Calculated properties

Sn2SeTe (space group R-3m), +1.5% uniaxial strain along [1-100] by PBE → average transverse strain -0.450 %
TiNbRu2 (space group P4/mmm), -2.25% uniaxial strain along [110] by PBEsol → average transverse strain 0.826 %